F-43m AlAs containing 3.4×10²⁰ cm⁻³ of Si_Al defects (1.56% of Al sites), neutral dopants in a periodic supercell, undoped r2SCAN lattice parameters, without SOC by HSE06 on r²SCAN geometries (remark: this method missed its lab check) → Drude effective mass of the dopant-free host with as many conduction electrons, modelled with rigid bands 0.366 m₀, rigid-band unscreened plasma energy of the pristine host at equal electron density 1.13 eV
F-43m AlAs containing 6.8×10²⁰ cm⁻³ of Zn_Al defects (3.12% of Al sites), neutral dopants in a periodic supercell, undoped r2SCAN lattice parameters, without SOC by LAK on r²SCAN geometries (remark: the same calculation in HSE06 missed its lab check) → optical effective mass m*_opt (undoped host, rigid bands, same hole concentration) 0.568 m₀, rigid-band unscreened plasma energy of the pristine host at equal hole density 1.29 eV